{"formula": "monoclinic ZrO2(-111), hydroxylated (4.5 bridging OH per nm²)", "case": "reaction O-H* + Hf(NMe2)4 → O-Hf(NMe2)3* + HNMe2 (Hf(NMe2)4 = tetrakis(dimethylamido)hafnium) at a full inhibitor layer of butylphosphonic acid (bound by BuPO3H2 + OH* → PC4H10O3* + H2O; 4.5 per nm²), in-plane cell area 1.33 nm²", "xc": "HSE06-D3(BJ)//r2SCAN+rVV10", "remark": "not checked against measurements; from a constrained structure, not a true saddle; the reference layer relaxed to a lower form", "transition-state energy relative to the separated reactants [eV]": 10.51, "transition-state energy relative to the adsorbed state [eV]": 11.25, "ΔE‡ shift of the TS level by the inhibitor (inhibited − uninhibited, best site on each) [eV]": 13.22}
{"formula": "dissociation step *CCHCO → *CHC + *CO on the (111) facet of Ni", "xc": "RPBE//rev-vdW-DF2", "remark": "not checked against measurements", "Δ_rE for separately adsorbed species [eV]": -1.04}
{"formula": "nickel monoaluminide (NiAl)", "sg": "Pm-3m, cubic", "case": "freestanding 1.27-nm-diameter nanowire oriented along the [111] direction, 54-atom Al27Ni27 repeat unit", "xc": "PBEsol on rescaled r2SCAN geometries", "remark": "not checked against measurements", "excess energy with respect to bulk at 0 K [eV per atom]": 0.475, "energy relative to bulk, normalised to the nominal surface area (T = 0 K) [J/m^2]": 2.07}
{"formula": "hydroxylated α-Al2O3(0001) (15.3 bridging OH/nm²)", "case": "band of the O-H stretch of OH bonded to two Al (the higher in wavenumber of 2 such; 2 modes per cell) at the reacting site before the step O-H* + Hf(OMe)4 → O-Hf(OMe)3* + MeOH, 1.4 nm² per periodic cell", "xc": "PBEsol", "d_avg of the bonds involved in the stretching mode [angstrom]": 0.968}
{"formula": "gas-phase dissociative electron attachment e⁻ + Ru(NMe2)3 → Ru(NMe2)2⁻ + NMe2", "xc": "r2SCAN-D4//ωB97X-D3(BJ)", "remark": "not checked against measurements; a ground state's spin is unsure", "minimum energy thermochemically required for the reaction at 0 K [eV]": 2.16}
{"formula": "gaseous PH(SiH3)", "case": "name: hydrido(silyl)phosphorus", "xc": "binary-encounter-Bethe (BEB) theory on Hartree-Fock orbitals with an ωB97M-V threshold", "remark": "not checked against measurements", "total ionization cross section at an incident electron energy of 70 eV [Å²]": 8.68, "total ionization cross section at an incident electron energy of 100 eV [Å²]": 7.97, "total ionization cross section at an incident electron energy of 200 eV [Å²]": 5.81, "total ionization cross section at an incident electron energy of 500 eV [Å²]": 3.19, "total ionization cross section at an incident electron energy of 1000 eV [Å²]": 1.88}
{"formula": "the gas-phase dissociative ionization e⁻ + AlHMe → AlMe + H⁺ + 2 e⁻", "xc": "CCSD(T)//ωB97X-D3(BJ)", "remark": "not checked against measurements", "minimum energy thermochemically required for the reaction at 0 K [eV]": 15.53}
{"formula": "O impurity at the hcp Ru (10-12)[1-210] symmetric tilt GB", "case": "interstitial, 1.46 solute atoms/nm²", "xc": "PBEsol + Landauer transport", "remark": "the same calculation in r2SCAN missed its lab check on pure metals' clean boundaries", "change in specific resistance relative to the clean grain boundary [fΩ m²]": 0.013, "RA [fΩ m²]": 0.556, "electron reflection coefficient R (mean) [%]": 49.1, "Landauer–Büttiker conductance per unit area [×10¹⁵ S/m²]": 0.8826}